Mg2AsI6Br(001) surface (#12) | DFT-r2SCAN | ionization potential: 6.6 eV
cobalt iron sulfide CoFe2S3 (#44), gap: own, wavelength: 193, period: 100, width: 30, height: 150 | r2SCAN, with independent particles | film's refractive index n at 193 nm: 2.12 | film's extinction coefficient k at 193 nm: 1.10